Mn₅As (Cmmm, No. 65) by r²SCAN with spin–orbit coupling → magnetocrystalline anisotropy constant 0.066 MJ/m³, MCA energy 0.0071 meV per magnetic atom